Within r2SCAN, a complex of calcium incorporated on the zirconium sublattice and aluminum incorporated on the zirconium sublattice in monoclinic ZrO2 (defect charge of -3) (remark: such values missed their lab check) is found to have an initial-state O 1s core-level binding-energy shift relative to the perfect crystal (single atom 3.1 Å from the defect center, highest value among 3 inequivalent sites at that distance) of -0.66 eV, an initial-state shift in O 1s core-electron binding energy (ΔCEBE) from its perfect-crystal value, for a single atom 3.2 Å from the defect center of -0.92 eV, an initial-state shift in O 1s core-electron binding energy (ΔCEBE) from its perfect-crystal value, for a single atom 3.4 Å from the defect center of -1.29 eV, an initial-state shift in O 1s core-electron binding energy (ΔCEBE) from its perfect-crystal value, for a single atom 3.5 Å from the defect center of -0.71 eV, an initial-state shift in O 1s core-electron binding energy (ΔCEBE) from its perfect-crystal value, for a single atom 3.9 Å from the defect center of -0.50 eV and an initial-state shift in O 1s core-electron binding energy (ΔCEBE) from its perfect-crystal value, for a single atom 4.0 Å from the defect center of -0.81 eV.
Within r2SCAN, a complex of gallium incorporated on the hafnium sublattice and carbon incorporated on the oxygen sublattice in HfZrO4 [Pc, #7] (polar o-phase, (001) planes stacked Hf/Zr/Hf/Zr, q = +3, O site with 2 × d(Zr–O) of 2.04–2.16 Å and 1 × d(Hf–O) of 2.13 Å) (remark: such values missed their lab check) is found to have an initial-state shift in O 1s core-electron binding energy (ΔCEBE) from its perfect-crystal value, for a single atom 3.0 Å from the defect center of 0.50 eV, an initial-state contribution to the O 1s XPS binding-energy shift from the pristine crystal, averaged over 2 atoms 3.4 Å from the defect centre of 0.53 eV, an initial-state shift in O 1s core-electron binding energy (ΔCEBE) from its perfect-crystal value, for a single atom 3.9 Å from the defect center of 0.76 eV, an initial-state shift in O 1s core-electron binding energy (ΔCEBE) from its perfect-crystal value, for a single atom 5.0 Å from the defect center of 0.65 eV and an initial-state shift in O 1s core-electron binding energy (ΔCEBE) from its perfect-crystal value, for a single atom 5.3 Å from the defect center of 0.77 eV.
Within r2SCAN, a complex of sulfur incorporated on the oxygen sublattice and carbon incorporated on the oxygen sublattice in m-HfO2 (q = +2, 3-fold coordinated O site, host O–Hf bond lengths 2.04–2.14 Å) (remark: such values missed their lab check) is found to have an initial-state shift in O 1s core-electron binding energy (ΔCEBE) from its perfect-crystal value, for a single atom 3.4 Å from the defect center of 0.83 eV, an initial-state shift in O 1s core-electron binding energy (ΔCEBE) from its perfect-crystal value, for a single atom 3.6 Å from the defect center of 0.51 eV, an initial-state shift in O 1s core-electron binding energy (ΔCEBE) from its perfect-crystal value, for a single atom 4.2 Å from the defect center of 0.35 eV and an initial-state shift in O 1s core-electron binding energy (ΔCEBE) from its perfect-crystal value, for a single atom 5.0 Å from the defect center of 0.64 eV.
A complex of hydrogen at an interstitial site and hafnium incorporated on the yttrium sublattice in cubic Y2O3 [Ia-3, #206] (q = 0, Y site (6 × O, 2.28 Å)) was studied in r2SCAN (remark: such values missed their lab check), where its initial-state shift in O 1s core-electron binding energy (ΔCEBE) from its perfect-crystal value, for a single atom 3.6 Å from the defect center equals 0.34 eV, its initial-state shift in O 1s core-electron binding energy (ΔCEBE) from its perfect-crystal value, for a single atom 3.8 Å from the defect center equals -0.19 eV, its initial-state shift in O 1s core-electron binding energy (ΔCEBE) from its perfect-crystal value, for a single atom 4.1 Å from the defect center equals -0.22 eV and its initial-state shift in O 1s core-electron binding energy (ΔCEBE) from its perfect-crystal value, for a single atom 4.2 Å from the defect center equals 0.36 eV.